According to rVV10, a tellurium-for-tantalum substitution (site 2 of 2) in 6R-TaS2 (1 out of 8) has an energy of substitution of 4.70 eV.
At the DFT-HSE06 level, the (001) surface of FeRh2Al8 [Immm] (5.3 Å film) (remark: not the ground state; doubtful) shows a spin polarization near the Fermi level of -7.29 %.
At the DFT-HSE06 level, Au2RbAsS4 [I222] shows a calculated smallest valence-to-conduction band gap at the same k-point of 2.487 eV and a harmonic average of the effective mass of holes over crystal directions of 0.780 mₑ.
At the r²SCAN+SOC level, neutral antisite phosphorus on the zinc sublattice in Zn3BaP3 [Pm-3n] (supercell of 28 atoms) shows a N(E) within ~0.4 eV of EF of 0.118 states/eV per atom.